Relaxed structures from a DFT study of the reaction MoO2Cl* → MoO2* + Cl* (further dissociation; following MoO2Cl2 → MoO2Cl* + Cl*; the grafted Mo is bonded to one Si of the surface) on bare Si(100), with buckled dimers (p(2×2))

They can include metastable forms and reference structures, such as a clean host or a free molecule. Learned potentials proposed many of the starting structures, and made any amorphous part.

A slab (Cl2H16MoO2Si56), relaxed in r2SCAN+rVV10 with the first 32 atoms held:
77
Lattice="10.8715 0 0 0 10.8715 0 0 0 25" pbc="T T F"
H 0.814 0.797 6.007
H 6.227 0.815 6
H 1.92 1.904 6.007
H 7.338 1.927 6
H 3.515 3.532 6.007
H 8.969 3.509 6
H 4.622 4.638 6.007
H 10.08 4.62 6
H 6.25 6.233 6.007
H 0.791 6.251 6
H 7.356 7.339 6.007
H 1.903 7.362 6
H 3.533 8.945 6
H 8.951 8.968 6.007
H 4.644 10.056 6
H 10.057 10.074 6.007
Si 0 0 6.928
Si 5.436 0 6.928
Si 2.718 2.718 6.928
Si 8.154 2.718 6.928
Si 0 5.436 6.928
Si 5.436 5.436 6.928
Si 2.718 8.154 6.928
Si 8.154 8.154 6.928
Si 4.077 1.359 8.287
Si 9.513 1.359 8.287
Si 1.359 4.077 8.287
Si 6.795 4.077 8.287
Si 4.077 6.795 8.287
Si 9.513 6.795 8.287
Si 1.359 9.513 8.287
Si 6.795 9.513 8.287
Si 5.468 2.695 9.644
Si 10.825 2.757 9.648
Si 2.698 5.449 9.644
Si 8.175 5.401 9.635
Si 5.396 8.19 9.635
Si 2.721 10.854 9.642
Si 8.161 0.02 9.651
Si 0.035 8.133 9.655
Si 1.321 1.363 10.911
Si 4.096 4.088 10.926
Si 6.795 6.798 10.868
Si 9.55 9.532 10.955
Si 6.839 1.379 11.07
Si 9.497 4.082 11.117
Si 1.344 6.752 11.087
Si 4.044 9.51 11.081
Si 2.731 2.68 12.204
Si 5.471 5.448 12.233
Si 8.202 8.089 12.173
Si 0.052 0.02 12.353
Si 5.469 0.009 12.398
Si 10.822 5.45 12.537
Si 2.672 8.119 12.474
Si 8.141 2.75 12.552
Si 6.843 9.361 13.548
Si 4.115 1.479 13.654
Si 1.36 3.923 13.749
Si 4.145 6.743 13.719
Si 6.673 4.186 13.8
Si 9.459 6.967 13.805
Si 1.219 9.447 13.804
Si 9.492 1.259 13.879
Si 3.47 4.628 14.466
Si 0.736 1.858 14.671
Si 2.614 0.149 14.847
Si 8.659 10.129 14.814
Si 7.591 6.053 14.969
Si 5.836 7.79 15.001
Si 5.042 3.092 15.149
Si 10.433 8.551 15.304
O 3.497 10.43 16.119
Mo 5.1 9.497 16.68
Cl 7.237 10.617 16.654
Cl 8.102 5.518 16.911
O 5.03 8.529 18.021

A slab (Cl2H16MoO2Si56), relaxed in r2SCAN+rVV10 with the first 32 atoms held:
77
Lattice="10.8715 0 0 0 10.8715 0 0 0 25" pbc="T T F"
H 0.814 0.797 6.007
H 6.227 0.815 6
H 1.92 1.904 6.007
H 7.338 1.927 6
H 3.515 3.532 6.007
H 8.969 3.509 6
H 4.622 4.638 6.007
H 10.08 4.62 6
H 6.25 6.233 6.007
H 0.791 6.251 6
H 7.356 7.339 6.007
H 1.903 7.362 6
H 3.533 8.945 6
H 8.951 8.968 6.007
H 4.644 10.056 6
H 10.057 10.074 6.007
Si 0 0 6.928
Si 5.436 0 6.928
Si 2.718 2.718 6.928
Si 8.154 2.718 6.928
Si 0 5.436 6.928
Si 5.436 5.436 6.928
Si 2.718 8.154 6.928
Si 8.154 8.154 6.928
Si 4.077 1.359 8.287
Si 9.513 1.359 8.287
Si 1.359 4.077 8.287
Si 6.795 4.077 8.287
Si 4.077 6.795 8.287
Si 9.513 6.795 8.287
Si 1.359 9.513 8.287
Si 6.795 9.513 8.287
Si 8.149 0.016 9.646
Si 10.826 2.763 9.642
Si 2.703 5.442 9.646
Si 8.175 5.412 9.642
Si 5.394 8.195 9.632
Si 2.728 10.86 9.642
Si 5.473 2.69 9.651
Si 0.03 8.117 9.65
Si 1.332 1.379 10.899
Si 4.087 4.069 10.931
Si 6.779 6.805 10.876
Si 9.524 9.503 10.93
Si 6.847 1.375 11.088
Si 9.502 4.088 11.115
Si 1.347 6.746 11.09
Si 4.063 9.525 11.084
Si 0.021 0 12.246
Si 2.715 2.694 12.233
Si 5.476 5.429 12.222
Si 8.164 8.107 12.21
Si 5.462 0.029 12.441
Si 2.687 8.131 12.45
Si 8.168 2.745 12.557
Si 10.846 5.425 12.553
Si 4.09 1.492 13.689
Si 4.16 6.753 13.688
Si 6.839 9.417 13.663
Si 1.226 9.503 13.706
Si 9.657 1.321 13.809
Si 1.39 3.922 13.796
Si 6.675 4.167 13.796
Si 9.434 6.925 13.792
Si 3.475 4.671 14.497
Si 8.899 10.11 14.522
Si 2.48 0.249 14.838
Si 0.711 2.004 15.006
Si 7.597 6.01 14.993
Si 5.839 7.753 14.997
Si 5.039 3.113 15.158
Si 10.477 8.552 15.178
O 3.273 10.336 16.092
Mo 4.617 9.173 16.754
Cl 8.128 5.476 16.924
Cl 6.545 10.228 17.362
O 4.152 7.964 17.796

A slab (Cl2H16MoO2Si56), relaxed in r2SCAN+rVV10 with the first 32 atoms held:
77
Lattice="10.8715 0 0 0 10.8715 0 0 0 25" pbc="T T F"
H 0.814 0.797 6.007
H 6.227 0.815 6
H 1.92 1.904 6.007
H 7.338 1.927 6
H 3.515 3.532 6.007
H 8.969 3.509 6
H 4.622 4.638 6.007
H 10.08 4.62 6
H 6.25 6.233 6.007
H 0.791 6.251 6
H 7.356 7.339 6.007
H 1.903 7.362 6
H 3.533 8.945 6
H 8.951 8.968 6.007
H 4.644 10.056 6
H 10.057 10.074 6.007
Si 0 0 6.928
Si 5.436 0 6.928
Si 2.718 2.718 6.928
Si 8.154 2.718 6.928
Si 0 5.436 6.928
Si 5.436 5.436 6.928
Si 2.718 8.154 6.928
Si 8.154 8.154 6.928
Si 4.077 1.359 8.287
Si 9.513 1.359 8.287
Si 1.359 4.077 8.287
Si 6.795 4.077 8.287
Si 4.077 6.795 8.287
Si 9.513 6.795 8.287
Si 1.359 9.513 8.287
Si 6.795 9.513 8.287
Si 8.119 0.042 9.648
Si 5.475 2.692 9.635
Si 8.173 5.407 9.645
Si 2.685 5.471 9.636
Si 0.021 8.147 9.642
Si 5.419 8.178 9.643
Si 10.848 2.714 9.651
Si 2.735 10.84 9.655
Si 4.077 4.073 10.868
Si 6.78 6.779 10.925
Si 9.512 9.547 10.911
Si 1.336 1.324 10.955
Si 6.793 1.371 11.117
Si 9.49 4.036 11.07
Si 1.365 6.824 11.082
Si 4.116 9.53 11.087
Si 2.783 2.67 12.173
Si 5.424 5.401 12.232
Si 8.191 8.14 12.205
Si 10.863 5.402 12.399
Si 10.851 10.819 12.354
Si 5.422 0.049 12.537
Si 2.753 8.2 12.474
Si 8.122 2.731 12.552
Si 1.513 4.029 13.549
Si 4.129 6.726 13.72
Si 9.393 6.757 13.654
Si 6.948 9.512 13.749
Si 3.904 1.412 13.804
Si 6.687 4.199 13.798
Si 1.424 9.652 13.804
Si 9.613 1.38 13.879
Si 6.244 7.401 14.465
Si 9.012 10.137 14.672
Si 0.743 2.213 14.814
Si 10.721 8.259 14.847
Si 4.82 3.279 14.968
Si 3.083 5.035 15.004
Si 7.78 5.829 15.15
Si 2.322 0.438 15.304
O 0.441 7.376 16.118
Cl 0.256 3.636 16.653
Mo 1.374 5.773 16.68
Cl 5.37 2.755 16.902
O 2.341 5.843 18.022

A slab (Cl2H16MoO2Si56), relaxed in r2SCAN+rVV10 with the first 32 atoms held:
77
Lattice="10.8715 0 0 0 10.8715 0 0 0 25" pbc="T T F"
H 0.814 0.797 6.007
H 6.227 0.815 6
H 1.92 1.904 6.007
H 7.338 1.927 6
H 3.515 3.532 6.007
H 8.969 3.509 6
H 4.622 4.638 6.007
H 10.08 4.62 6
H 6.25 6.233 6.007
H 0.791 6.251 6
H 7.356 7.339 6.007
H 1.903 7.362 6
H 3.533 8.945 6
H 8.951 8.968 6.007
H 4.644 10.056 6
H 10.057 10.074 6.007
Si 0 0 6.928
Si 5.436 0 6.928
Si 2.718 2.718 6.928
Si 8.154 2.718 6.928
Si 0 5.436 6.928
Si 5.436 5.436 6.928
Si 2.718 8.154 6.928
Si 8.154 8.154 6.928
Si 4.077 1.359 8.287
Si 9.513 1.359 8.287
Si 1.359 4.077 8.287
Si 6.795 4.077 8.287
Si 4.077 6.795 8.287
Si 9.513 6.795 8.287
Si 1.359 9.513 8.287
Si 6.795 9.513 8.287
Si 8.113 0.041 9.643
Si 5.464 2.692 9.642
Si 10.851 2.727 9.646
Si 2.681 5.473 9.633
Si 0.016 8.139 9.641
Si 5.425 8.173 9.646
Si 8.178 5.403 9.651
Si 2.751 10.845 9.651
Si 1.365 1.351 10.93
Si 4.07 4.089 10.876
Si 6.8 6.789 10.931
Si 9.497 9.534 10.898
Si 6.787 1.367 11.116
Si 9.494 4.029 11.088
Si 1.35 6.805 11.084
Si 4.122 9.528 11.09
Si 2.764 2.708 12.21
Si 5.443 5.397 12.223
Si 8.178 8.155 12.234
Si 0 10.85 12.244
Si 10.841 5.41 12.443
Si 2.74 8.185 12.451
Si 5.447 0.025 12.553
Si 8.126 2.705 12.557
Si 1.453 4.034 13.663
Si 4.118 6.712 13.688
Si 9.377 6.781 13.694
Si 1.368 9.646 13.705
Si 9.552 1.215 13.807
Si 3.946 1.438 13.791
Si 6.706 4.2 13.798
Si 6.949 9.481 13.797
Si 0.762 1.973 14.522
Si 6.199 7.396 14.5
Si 10.623 8.393 14.841
Si 4.863 3.276 14.992
Si 3.119 5.032 14.995
Si 8.868 10.162 15.004
Si 2.32 0.395 15.178
Si 7.758 5.833 15.169
O 0.536 7.607 16.097
Mo 1.716 6.272 16.754
Cl 5.402 2.739 16.92
Cl 0.678 4.343 17.384
O 2.947 6.745 17.764

A slab (Cl2H16MoO2Si56), relaxed in r2SCAN+rVV10 with the first 32 atoms held:
77
Lattice="10.8715 0 0 0 10.8715 0 0 0 25" pbc="T T F"
H 0.814 0.797 6.007
H 6.227 0.815 6
H 1.92 1.904 6.007
H 7.338 1.927 6
H 3.515 3.532 6.007
H 8.969 3.509 6
H 4.622 4.638 6.007
H 10.08 4.62 6
H 6.25 6.233 6.007
H 0.791 6.251 6
H 7.356 7.339 6.007
H 1.903 7.362 6
H 3.533 8.945 6
H 8.951 8.968 6.007
H 4.644 10.056 6
H 10.057 10.074 6.007
Si 0 0 6.928
Si 5.436 0 6.928
Si 2.718 2.718 6.928
Si 8.154 2.718 6.928
Si 0 5.436 6.928
Si 5.436 5.436 6.928
Si 2.718 8.154 6.928
Si 8.154 8.154 6.928
Si 4.077 1.359 8.287
Si 9.513 1.359 8.287
Si 1.359 4.077 8.287
Si 6.795 4.077 8.287
Si 4.077 6.795 8.287
Si 9.513 6.795 8.287
Si 1.359 9.513 8.287
Si 6.795 9.513 8.287
Si 8.158 0.017 9.648
Si 5.467 2.698 9.644
Si 10.829 2.753 9.649
Si 8.175 5.401 9.636
Si 2.704 5.451 9.645
Si 0.036 8.129 9.649
Si 5.397 8.187 9.639
Si 2.722 10.852 9.641
Si 1.335 1.367 10.914
Si 4.101 4.091 10.932
Si 6.789 6.785 10.878
Si 9.555 9.53 10.948
Si 6.833 1.375 11.063
Si 9.498 4.082 11.113
Si 1.344 6.757 11.081
Si 4.04 9.507 11.081
Si 2.726 2.698 12.205
Si 8.181 8.101 12.176
Si 0.054 0.02 12.34
Si 5.457 5.471 12.265
Si 5.443 0.031 12.393
Si 8.142 2.741 12.536
Si 10.847 5.427 12.528
Si 2.668 8.117 12.474
Si 6.815 9.382 13.541
Si 4.12 1.524 13.654
Si 1.427 3.956 13.741
Si 4.075 6.682 13.718
Si 6.631 4.091 13.824
Si 9.515 6.971 13.797
Si 1.224 9.46 13.798
Si 9.497 1.26 13.859
Si 0.735 1.901 14.641
Si 7.462 6.146 14.556
Si 2.607 0.185 14.83
Si 8.633 10.145 14.81
Si 3.292 4.805 14.939
Si 5.735 7.813 14.955
Si 4.994 3.097 15.232
Si 10.427 8.575 15.309
O 3.496 10.455 16.098
Cl 7.261 10.632 16.649
Mo 5.1 9.534 16.657
Cl 2.633 5.492 16.797
O 5.02 8.574 18.002

A slab (Cl2H16MoO2Si56), relaxed in r2SCAN+rVV10 with the first 32 atoms held:
77
Lattice="10.8715 0 0 0 10.8715 0 0 0 25" pbc="T T F"
H 0.814 0.798 6.007
H 6.227 0.815 6
H 1.92 1.904 6.007
H 7.338 1.927 6
H 3.515 3.532 6.007
H 8.969 3.509 6
H 4.622 4.638 6.007
H 10.08 4.62 6
H 6.25 6.233 6.007
H 0.791 6.251 6
H 7.356 7.339 6.007
H 1.903 7.362 6
H 3.533 8.945 6
H 8.951 8.968 6.007
H 4.644 10.056 6
H 10.057 10.074 6.007
Si 0 0 6.928
Si 5.436 0 6.928
Si 2.718 2.718 6.928
Si 8.154 2.718 6.928
Si 0 5.436 6.928
Si 5.436 5.436 6.928
Si 2.718 8.154 6.928
Si 8.154 8.154 6.928
Si 4.077 1.359 8.287
Si 9.513 1.359 8.287
Si 1.359 4.077 8.287
Si 6.795 4.077 8.287
Si 4.077 6.795 8.287
Si 9.513 6.795 8.287
Si 1.359 9.513 8.287
Si 6.795 9.513 8.287
Si 8.14 0.024 9.645
Si 8.18 5.404 9.636
Si 2.711 5.451 9.642
Si 0.042 8.119 9.643
Si 5.403 8.193 9.63
Si 2.706 10.865 9.65
Si 5.47 2.699 9.65
Si 10.835 2.733 9.653
Si 4.092 4.086 10.931
Si 6.78 6.787 10.875
Si 9.543 9.516 10.904
Si 1.321 1.351 10.966
Si 6.823 1.375 11.092
Si 9.501 4.067 11.093
Si 1.373 6.77 11.088
Si 4.057 9.532 11.058
Si 2.715 2.733 12.24
Si 8.17 8.136 12.154
Si 10.795 0.001 12.342
Si 5.46 5.453 12.255
Si 5.407 0.029 12.433
Si 8.169 2.728 12.543
Si 0.039 5.382 12.483
Si 2.747 8.131 12.466
Si 6.844 9.429 13.565
Si 4.07 1.519 13.713
Si 9.442 6.813 13.66
Si 1.354 3.89 13.806
Si 6.684 4.141 13.761
Si 4.196 6.786 13.768
Si 1.383 9.553 13.775
Si 9.619 1.366 13.882
Si 3.413 4.716 14.489
Si 10.245 8.782 14.575
Si 2.113 0.692 14.668
Si 7.641 5.964 14.926
Si 8.499 10.419 14.907
Si 6.007 7.735 15.004
Si 5.007 3.173 15.132
Si 0.45 2.27 15.313
O 7.841 10.415 16.427
Cl 4.236 10.534 16.669
Cl 8.263 5.469 16.839
Mo 6.245 9.382 16.798
O 6.246 8.411 18.146

A slab (Cl2H16MoO2Si56), relaxed in r2SCAN+rVV10 with the first 32 atoms held:
77
Lattice="10.8715 0 0 0 10.8715 0 0 0 25" pbc="T T F"
H 0.814 0.798 6.007
H 6.227 0.815 6
H 1.92 1.904 6.007
H 7.338 1.927 6
H 3.515 3.532 6.007
H 8.969 3.509 6
H 4.622 4.638 6.007
H 10.08 4.62 6
H 6.25 6.233 6.007
H 0.791 6.251 6
H 7.356 7.339 6.007
H 1.903 7.362 6
H 3.533 8.945 6
H 8.951 8.968 6.007
H 4.644 10.056 6
H 10.057 10.074 6.007
Si 0 0 6.928
Si 5.436 0 6.928
Si 2.718 2.718 6.928
Si 8.154 2.718 6.928
Si 0 5.436 6.928
Si 5.436 5.436 6.928
Si 2.718 8.154 6.928
Si 8.154 8.154 6.928
Si 4.077 1.359 8.287
Si 9.513 1.359 8.287
Si 1.359 4.077 8.287
Si 6.795 4.077 8.287
Si 4.077 6.795 8.287
Si 9.513 6.795 8.287
Si 1.359 9.513 8.287
Si 6.795 9.513 8.287
Si 8.141 0.016 9.645
Si 5.475 2.693 9.65
Si 10.83 2.75 9.645
Si 2.712 5.449 9.643
Si 8.174 5.406 9.639
Si 0.046 8.114 9.641
Si 5.399 8.194 9.635
Si 2.709 10.868 9.65
Si 1.314 1.369 10.941
Si 4.099 4.082 10.928
Si 6.78 6.795 10.881
Si 9.543 9.504 10.901
Si 6.818 1.361 11.095
Si 9.495 4.07 11.102
Si 1.381 6.771 11.091
Si 4.054 9.532 11.071
Si 2.719 2.724 12.232
Si 8.19 8.111 12.164
Si 10.814 0.015 12.29
Si 5.462 5.45 12.255
Si 5.412 0.016 12.458
Si 8.158 2.712 12.542
Si 0.026 5.404 12.486
Si 2.73 8.154 12.486
Si 6.881 9.416 13.576
Si 4.073 1.512 13.747
Si 9.464 6.848 13.69
Si 1.276 9.543 13.743
Si 1.362 3.913 13.78
Si 6.666 4.117 13.762
Si 4.186 6.782 13.778
Si 9.607 1.322 13.851
Si 2.017 0.735 14.517
Si 3.432 4.695 14.513
Si 7.688 5.907 14.908
Si 10.319 8.665 14.894
Si 8.586 10.329 14.919
Si 6.041 7.667 14.961
Si 0.431 2.279 15.236
Si 5.02 3.148 15.185
O 7.89 10.361 16.443
Cl 4.305 10.251 16.666
Cl 8.266 5.412 16.836
Mo 6.368 9.276 16.84
O 6.472 8.292 18.177

A slab (Cl2H16MoO2Si56), relaxed in r2SCAN+rVV10 with the first 32 atoms held:
77
Lattice="10.8715 0 0 0 10.8715 0 0 0 25" pbc="T T F"
H 0.814 0.798 6.007
H 6.227 0.815 6
H 1.92 1.904 6.007
H 7.338 1.927 6
H 3.515 3.532 6.007
H 8.969 3.509 6
H 4.622 4.638 6.007
H 10.08 4.62 6
H 6.25 6.233 6.007
H 0.791 6.251 6
H 7.356 7.339 6.007
H 1.903 7.362 6
H 3.533 8.945 6
H 8.951 8.968 6.007
H 4.644 10.056 6
H 10.057 10.074 6.007
Si 0 0 6.928
Si 5.436 0 6.928
Si 2.718 2.718 6.928
Si 8.154 2.718 6.928
Si 0 5.436 6.928
Si 5.436 5.436 6.928
Si 2.718 8.154 6.928
Si 8.154 8.154 6.928
Si 4.077 1.359 8.287
Si 9.513 1.359 8.287
Si 1.359 4.077 8.287
Si 6.795 4.077 8.287
Si 4.077 6.795 8.287
Si 9.513 6.795 8.287
Si 1.359 9.513 8.287
Si 6.795 9.513 8.287
Si 8.143 0.015 9.635
Si 10.848 2.732 9.643
Si 8.169 5.418 9.624
Si 0.063 8.116 9.649
Si 5.378 8.194 9.641
Si 2.718 10.855 9.641
Si 5.451 2.713 9.662
Si 2.717 5.45 9.654
Si 1.348 1.351 10.94
Si 6.766 6.793 10.869
Si 9.552 9.515 10.891
Si 4.08 4.098 10.983
Si 6.788 1.339 11.063
Si 9.517 4.091 11.052
Si 1.424 6.798 11.114
Si 4.004 9.503 11.096
Si 8.165 8.136 12.118
Si 2.702 2.709 12.275
Si 5.44 5.504 12.294
Si 0.011 10.841 12.28
Si 8.15 2.725 12.425
Si 0.038 5.429 12.444
Si 5.382 10.858 12.433
Si 2.718 8.159 12.63
Si 6.859 9.413 13.548
Si 9.448 6.857 13.59
Si 3.972 1.38 13.741
Si 9.633 1.39 13.683
Si 6.718 4.111 13.681
Si 1.428 4.033 13.77
Si 4.294 6.828 13.92
Si 1.177 9.546 13.89
Si 8.56 10.484 14.698
Si 4.907 3.217 14.84
Si 3.331 4.894 14.821
Si 7.75 5.862 14.813
Si 2.173 0.5 14.994
Si 0.517 2.242 14.966
Si 10.097 8.617 14.985
Si 6.249 7.7 15.095
O 8.045 10.574 16.329
Cl 8.45 5.192 16.661
Mo 8.148 8.723 16.691
Cl 2.767 0.019 16.923
O 8.516 8.108 18.203

A slab (Cl2H16MoO2Si56), relaxed in r2SCAN+rVV10 with the first 32 atoms held:
77
Lattice="10.8715 0 0 0 10.8715 0 0 0 25" pbc="T T F"
H 0.814 0.798 6.007
H 6.227 0.815 6
H 1.92 1.904 6.007
H 7.338 1.927 6
H 3.515 3.532 6.007
H 8.969 3.509 6
H 4.622 4.638 6.007
H 10.08 4.62 6
H 6.25 6.233 6.007
H 0.791 6.251 6
H 7.356 7.339 6.007
H 1.903 7.362 6
H 3.533 8.945 6
H 8.951 8.968 6.007
H 4.644 10.056 6
H 10.057 10.074 6.007
Si 0 0 6.928
Si 5.436 0 6.928
Si 2.718 2.718 6.928
Si 8.154 2.718 6.928
Si 0 5.436 6.928
Si 5.436 5.436 6.928
Si 2.718 8.154 6.928
Si 8.154 8.154 6.928
Si 4.077 1.359 8.287
Si 9.513 1.359 8.287
Si 1.359 4.077 8.287
Si 6.795 4.077 8.287
Si 4.077 6.795 8.287
Si 9.513 6.795 8.287
Si 1.359 9.513 8.287
Si 6.795 9.513 8.287
Si 8.143 0.02 9.637
Si 8.172 5.406 9.631
Si 2.711 5.458 9.644
Si 0.058 8.113 9.643
Si 5.384 8.186 9.643
Si 2.709 10.863 9.649
Si 5.467 2.706 9.651
Si 10.849 2.731 9.651
Si 4.096 4.102 10.938
Si 6.77 6.782 10.878
Si 9.55 9.511 10.882
Si 1.339 1.355 10.971
Si 6.806 1.36 11.076
Si 9.513 4.076 11.071
Si 1.407 6.79 11.109
Si 4.017 9.515 11.084
Si 8.156 8.146 12.114
Si 2.714 2.758 12.249
Si 5.428 5.486 12.285
Si 10.833 10.856 12.307
Si 5.395 0.003 12.419
Si 8.177 2.708 12.487
Si 0.04 5.407 12.453
Si 2.725 8.158 12.587
Si 6.848 9.424 13.546
Si 9.459 6.873 13.576
Si 4.013 1.434 13.721
Si 6.706 4.109 13.708
Si 9.624 1.349 13.806
Si 1.417 3.989 13.773
Si 4.242 6.8 13.876
Si 1.188 9.506 13.871
Si 1.933 0.737 14.54
Si 7.647 5.99 14.722
Si 8.566 10.368 14.794
Si 4.903 3.241 14.949
Si 3.233 4.953 14.918
Si 10.186 8.584 15.008
Si 6.099 7.787 15.084
Si 0.418 2.344 15.17
O 8.014 10.234 16.364
Cl 8.341 5.718 16.761
Mo 8.237 8.353 16.769
Cl 5.493 2.676 16.853
O 8.492 8.294 18.413

A slab (Cl2H16MoO2Si56, net moment 2 μB), relaxed in r2SCAN+rVV10 with the first 32 atoms held:
77
Lattice="10.8715 0 0 0 10.8715 0 0 0 25" pbc="T T F"
H 0.814 0.798 6.007
H 6.227 0.815 6
H 1.92 1.904 6.007
H 7.338 1.927 6
H 3.515 3.532 6.007
H 8.969 3.509 6
H 4.622 4.638 6.007
H 10.08 4.62 6
H 6.25 6.233 6.007
H 0.791 6.251 6
H 7.356 7.339 6.007
H 1.903 7.362 6
H 3.533 8.945 6
H 8.951 8.968 6.007
H 4.644 10.056 6
H 10.057 10.074 6.007
Si 0 0 6.928
Si 5.436 0 6.928
Si 2.718 2.718 6.928
Si 8.154 2.718 6.928
Si 0 5.436 6.928
Si 5.436 5.436 6.928
Si 2.718 8.154 6.928
Si 8.154 8.154 6.928
Si 4.077 1.359 8.287
Si 9.513 1.359 8.287
Si 1.359 4.077 8.287
Si 6.795 4.077 8.287
Si 4.077 6.795 8.287
Si 9.513 6.795 8.287
Si 1.359 9.513 8.287
Si 6.795 9.513 8.287
Si 8.144 0.017 9.636
Si 5.466 2.706 9.648
Si 10.848 2.732 9.649
Si 8.169 5.415 9.639
Si 2.715 5.456 9.644
Si 0.046 8.114 9.639
Si 5.386 8.183 9.645
Si 2.718 10.86 9.649
Si 4.106 4.104 10.942
Si 6.776 6.798 10.902
Si 9.547 9.512 10.892
Si 1.348 1.358 10.96
Si 6.802 1.353 11.067
Si 9.509 4.075 11.068
Si 1.391 6.786 11.089
Si 4.025 9.509 11.086
Si 2.717 2.761 12.244
Si 8.153 8.169 12.156
Si 5.448 5.474 12.299
Si 10.855 10.855 12.297
Si 5.403 0.001 12.426
Si 0.035 5.407 12.449
Si 8.175 2.693 12.472
Si 2.694 8.157 12.553
Si 9.466 6.871 13.582
Si 6.867 9.477 13.617
Si 4.003 1.423 13.711
Si 6.725 4.075 13.726
Si 9.642 1.352 13.773
Si 1.401 3.974 13.767
Si 4.16 6.768 13.831
Si 1.171 9.479 13.871
Si 1.925 0.712 14.524
Si 7.698 5.924 14.756
Si 8.65 10.394 14.847
Si 4.897 3.22 14.943
Si 3.217 4.921 14.909
Si 6.081 7.676 14.923
Si 10.194 8.536 15.048
Si 0.416 2.329 15.167
O 6.337 8.043 16.523
O 8.303 10.448 16.507
Cl 8.338 5.815 16.82
Mo 8.198 8.566 16.772
Cl 5.466 2.653 16.856
